DFT results

r2SCAN run on Sc₄AsSb₂Bi (P2/m, #10), -3.6% equibiaxial strain in (001), other strain components zero finished: min. optical phonon freq. at Γ (imag. as negative) = 73.48 cm-1
r2SCAN run on PbGeTe₄ (I422, #97), -0.5% (001) biaxial strain finished: min. optical phonon freq. at Γ (imag. as negative) = -112.1 cm-1
PBEsol run on Ta5VC3 (P3m1) finished: min. optical phonon freq. at Γ (imag. as negative) = 57.44 cm-1, phonon contribution to the basal-plane electrical resistivity at room temperature = 22.97 μΩ-cm, phonon-limited resistivity along the c axis at room temperature = 23.80 μΩ-cm, electron-phonon coupling constant λ = 0.211, electron mean free path λ (300 K) = 14.63 nm
PET-MAD-S 1.6 (machine-learned potential) run on NiSi (Pmmn, #59), under +1.5% shear between [010] and [100] finished: min. optical phonon freq. at Γ (imag. as negative) = 178.0 cm-1